Q: What does r²SCAN+rVV10 give for a bilayer of ZrSSe (Se-Zr-S from the bottom) on ZrSSe (S-Zr-Se from the bottom) in AbC CbA stacking (sites lettered from the bottom, anions in capitals) (remark: not checked against measurements)?
A: The E_tot − E_tot(AbC AcB stacking) is 69.60 meV per unit cell and the interlayer spacing d (between the facing atomic planes) is 3.716 Å.

Task: estimate the PBEsol on HSE06 geometries result for an O vacancy (charge +2; 0.6 Å into the amorphous SiO2 from the interface; nearest its centre are Hf at 2.1 Å, O at 2.2 Å and O at 2.4 Å) in a stack of (001)-oriented monoclinic HfO2 on amorphous SiO2 (remark: atoms' shifts narrowly missed their lab check; one small model of the interface).
Answer: defect-induced chemical shift of the oxygen 1s binding energy (initial state, one atom, lower-valued of 2 environments at 2.9 Å from the defect centre) 0.63 eV, initial-state contribution to the defect-induced O 1s binding-energy shift ΔEB of an individual atom 2.9 Å from the defect center (algebraically higher of 2 distinct shifts at that distance) 1.05 eV, defect-induced initial-state Si 2p CLS of a single atom at 2.9 Å from the centre of the defect 0.80 eV, defect-induced initial-state O 1s CLS of a single atom at 3.0 Å from the centre of the defect 0.87 eV, defect-induced initial-state O 1s CLS of a single atom at 3.4 Å from the centre of the defect 0.60 eV and defect-induced initial-state Hf 4f CLS of a single atom at 3.6 Å from the centre of the defect 0.81 eV

Task: estimate the HSE06-D3(BJ)//r²SCAN+rVV10 with a ωB97M-V cluster correction result for the reaction O-WF5* + iPrOH → O-WF4(OiPr)* + HF (co-reactant's ligand exchange; following O-H* + WF6 → O-WF5* + HF; the grafted W is bonded to one O of the surface) on SiO2(101) (α-cristobalite, 4.9 single silanols/nm²) (periodic cell with a 1.63 nm² cross section) (remark: not checked against measurements).
Answer: adsorption energy prior to reaction (negative values indicate binding) -0.95 eV, ΔE from infinitely separated reactants to infinitely separated products -0.37 eV, pre-desorption reaction energy E_rxn (vs. separated reactants) -0.61 eV and energy change on desorption of the product molecule (adsorbed → gas) 0.24 eV

Q: What does HSE06 on r²SCAN geometries give for an In atom (neighbours O at 2.04, 2.09, 2.15 and 2.38 Å; H at 1.80 Å; nearest metal In at 3.29 Å; 1.68 Å from the defect) at an O vacancy holding one H (charge +1; as H on metal; the missing O was bonded to 3 In; nearest metals In at 1.7 Å, In at 2.0 Å, In at 3.3 Å, Zn at 3.5 Å and In at 3.6 Å) in a-In-Zn-O (cation ratio In:Zn = 2:1) (remark: such values missed their lab check, which had only other elements; a learned potential made the glass; includes a lasting rearrangement of the glass)?
A: The ¹¹⁵In nuclear quadrupole coupling constant (C_Q) is -187 MHz and the asymmetry parameter of the nuclear quadrupole interaction is 0.20.

Task: estimate the TASK result for C_i near the a-Al2O3/a-InGaZn4O7 interface (5.7 Å into the amorphous InGaZn4O7 from interface 2, bonded to 3 O at charge +4, bonded to 1 In + 2 O at charge +2) (remark: one site in one model; shallow levels aren't counted; includes a wider rearrangement of the stack; its depth differs with its charge).
Answer: preferred charge state for a Fermi level at the valence band top of amorphous InGaZn4O7 4 e and charge state of lowest formation energy at the conduction band minimum of amorphous InGaZn4O7 2 e

Task: estimate the RPBE on rescaled r²SCAN geometries result for an additional S atom in a-Ta36Si14N50 (mean across models, occupation ½ of the energetically most favourable site, ideal triplet S2 gas) (remark: not checked against measurements; a most stable site has a host atom moved to another place, and a lower one may have been missed; a cell of the glass isn't fully settled; a learned potential made the glass).
Answer: lg(p_gas/bar) at 25 °C -33.6, lg(p_gas/bar) at 100 °C -24.8 and lg(p_gas/bar) at 400 °C -9.3

Task: estimate the ωB97M-V//ωB97X-D3(BJ) result for the gas-phase formation of MoH4Cl and AlH2Cl from MoH3Cl2 and AlH3 via ligand exchange (remark: not checked against measurements).
Answer: ΔH of reaction at 298 K -11.7 kJ/mol, reaction Gibbs energy ΔrG at 100 °C and 1 bar -17.1 kJ/mol, reaction Gibbs energy ΔrG at 200 °C and 1 bar -18.8 kJ/mol, reaction Gibbs energy ΔrG at 300 °C and 1 bar -20.6 kJ/mol and reaction Gibbs energy ΔrG at 400 °C and 1 bar -22.3 kJ/mol

Q: What does r²SCAN+rVV10//rev-vdW-DF2 give for the CoCl2* + SiI3* → CoCl* + SiClI3* step on the (110) surface of CoSi2 with mixed Co/Si termination (remark: the same calculation in rev-vdW-DF2 missed its lab check; close to its periodic image, so may depend on the cell's size; only an estimate, as no saddle converged)?
A: The activation energy relative to the separately adsorbed reactants is 0.68 eV.

Q: What does a mean-field microkinetic model on rev-vdW-DF2 (worse than guessing on published processes) give for thermal ALD of W on W(110) from WCl6, then CH3OH (doses: 10 Pa for 2 s then 100 Pa for 10 s, with 5 s purges) (remark: this model missed its lab check; saturation is unsure, as dense layers rebuild the surface; no growth of W, with solid C favoured; that may be false, as this functional puts deposition too far uphill)?
A: The net areal density of W atoms added per cycle at 400 °C is 0.00 atoms/nm².

Task: estimate the B3LYP-D4/C-PCM result for the second intermediate formed during Si–N scission of Si(NH2)3-NH2 (Si3N4 cluster model) by aqueous HF (1 further explicit water, etchant at 1 mol/L, associative path; at this point: adduct).
Answer: Si–N distance to the leaving group 2.041 Å, length of the new Si-F bond 1.716 Å and new bond–leaving group bond angle 179 °

Task: estimate the HISS result for Au on the Mg site (Au_Mg) in periclase (magnesium monoxide) (total magnetic moment 1 μB for q = +2 and 2 μB for q = +1) (remark: the spin is unsure; this method missed its lab check).
Answer: (2+/+) CTL above the VBM 1.84 eV and (2+/+) CTL below the CBM 5.97 eV

Q: What does rev-vdW-DF2 give for an antiparallel bilayer of H-WTe2 on GaS in AbbA CbC stacking (stacking written from the bottom layer up, anion sites capitalized, lattice mismatch fully accommodated by strain) (remark: not checked against measurements)?
A: The valence band edge referenced to the upper vacuum level is -4.947 eV and the conduction band edge Ec relative to the vacuum level on the upper side is -3.945 eV.

Q: What does RPBE at r²SCAN's lattice give for Al on the Zn site (Al_Zn) in wurtzite zinc monoxide [P63mc] (charge +1, C3v symmetry, local vibrational mode: the highest of 5, 2-fold degenerate) (remark: its lab check passed, but had no case like this)?
A: The ν_harm is 697 1/cm.

Q: What does HSE06 ΔSCF on r²SCAN geometries give for an In atom (with a share of the trapped electrons; neighbours O at 2.19, 2.19, 2.20 and 2.23 Å; nearest metal In at 2.77 Å; 4.04 Å from the defect) at interstitial H (charge -1; as a hydroxyl; nearest metals Ga at 2.4 Å, In at 2.7 Å, In at 2.8 Å, Ga at 2.8 Å and In at 3.0 Å) in a-In-Ga-O (cation ratio In:Ga = 2:1) (remark: not checked against measurements; a learned potential made the glass; it may ionize in a larger cell; metals trap two of the electrons, and in HSE06 such forms are almost never as stable as charge +1; without the cell's charged background, about 0.2 eV higher per unit of positive charge)?
A: The In 3d core-level shift (CLS) from the mean In binding energy in the pristine film is -0.52 eV.

Q: What does r²SCAN give for Mg on Si's site next to Si on N's site in β-Si3N4 [P63/m] (on the N site with 3 Si neighbours at a mean 1.73 Å, net spin 1 μB at charge 0 and 0 μB at charge -1, in a metastable form at charge -1) (remark: from an extrapolated curve; such barriers missed their lab check, and real ones can be far lower)?
A: The ΔEb for hole capture, q = -1 (classical, from potential energy curves along the configuration coordinate) is 2.28 eV.

Q: What does LAK ΔSCF on r²SCAN geometries give for a Ga atom (neighbours O at 1.83, 1.84, 1.84 and 1.89 Å; nearest metal Zn at 2.92 Å) in amorphous Ga-Zn oxide (Ga:Zn = 1:5) (defect-free, quenched sample 4) (remark: not checked against measurements; a learned potential made the glass)?
A: The Ga 2p core-level shift (CLS) from the mean Ga binding energy in the pristine film is -0.03 eV.

Q: What does HSE06 on r²SCAN geometries give for an O atom (bonded to 4 Zn at 1.93 to 2.15 Å) in a-Ga-Zn-O (cation ratio Ga:Zn = 1:1) (undefected host, quenched structure no. 6) (remark: such values missed their lab check; a learned potential made the glass)?
A: The nuclear quadrupole coupling constant C_Q of ¹⁷O is -3.46 MHz.

Q: What does r²SCAN-D4/SMD//B3LYP-D4 give for the aqueous cleavage of the Si-N bond of SiF3-NHSi(NH2)3 (a cluster model of silicon nitride) by HF (3 further explicit waters, etchant at 1 mol/L, associative path) (remark: this method missed its lab check)?
A: The G(INT3, adduct) − G(separated reactants) at 25 °C is -70.6 kJ/mol, the Gibbs free energy of the fourth transition state (Si-N bond cleavage) relative to the separated reactants at 25 °C is -60.6 kJ/mol and the G(product complex) − G(separated reactants) at 25 °C is -74.4 kJ/mol.

Task: estimate the LC-ωPBE-D3(BJ)/SMD//B3LYP-D4 result for the wet-etch step in which H3PO4 in water breaks the Ge-O bond of Ge(OH)3-OSiH3 (cluster model of the oxide formed on SiGe) (cluster-continuum, 1 added explicit waters, etchant at 1 M, addition–elimination via an adduct) (remark: this method missed its lab check; the change with temperature is unreliable).
Answer: log10 of the pseudo-first-order Eyring rate constant per bond in s⁻¹ at 80 °C and 1 mol/L etchant 4.8 and log10 of the pseudo-first-order Eyring rate constant per bond in s⁻¹ at 160 °C and 1 mol/L etchant 4.2

Task: estimate the BEEF-vdW on rev-vdW-DF2 geometries result for an ordered monolayer of the carboxylic acid C7HF5O2 (R-COOH → RCOO* + ½ H2, R = pentafluorophenyl) on unmodified NiAl (110) surface (3.46 × 10¹⁴ molecules/cm², 2 per cell) (remark: this kind of calculation missed its lab check; such changes were mostly too negative).
Answer: work-function modification Δϕ due to the coating -0.19 eV

Q: What does LAK on r²SCAN geometries give for an O atom (bonded to 3 Ga; 2.69 Å from the defect) at an O vacancy holding two H (charge +2; as one H on metal and a hydroxyl; the missing O was bonded to 2 Ga and 1 Zn; nearest metals Ga at 1.8 Å, Ga at 2.1 Å, Zn at 2.5 Å, Ga at 2.9 Å and Ga at 3.1 Å) in a-Ga-Zn-O (cation ratio Ga:Zn = 5:1) (remark: such values missed their lab check; a learned potential made the glass)?
A: The nuclear quadrupole coupling constant C_Q of ¹⁷O is 6.05 MHz.

Task: estimate the optB86b-vdW result for a parallel bilayer of CdI2-type ZnBr2 on ZrS2 in AbC CaB stacking (sites lettered from the bottom, anions in capitals, strained to a common lattice) (remark: not checked against measurements).
Answer: change in electrostatic potential from the bottom vacuum to the top vacuum 133.8 mV

Task: estimate the r²SCAN on HSE06 geometries result for Si on Zr's site next to interstitial O in monoclinic ZrO2 [P21/c] (charge +1, spin 1/2, about C1 symmetry, nucleus: Zr with 7 O at 2.06 to 2.25 Å, 3.01 Å from the atom with the most spin) (remark: the isotropic part is numerically unsure by about 3 MHz; the isotropic part lacks core polarization; in a test radical the isotropic part was over 25% off the all-electron value).
Answer: isotropic component of the ⁹¹Zr hyperfine tensor -5.88 MHz

Q: What does optB88-vdW//rev-vdW-DF2 give for ligand release Al(CH3CH(CH2)CH3)F* → AlF* + CH3CH(CH2)CH3* on the Al-terminated D023 ZrAl3(110) slab (remark: this method puts whole depositions too far uphill)?
A: The surface reaction energy ΔE, each adsorbate in its own cell is 0.59 eV.